r²SCAN on r²SCAN+rVV10 geometries gives a free-standing rutile (P42/mnm) TiO2(110) slab with 6 cation layers (bare 2×1 supercell of 38 Å² with 2 In substituting for Ti and 1 O vacancy, dopants in cation layer 2 from the surface) (remark: the same calculation in r2SCAN+rVV10 missed its lab check) an E(In at site) − E(In at mid-film), negative if favorable of -0.131 eV per In.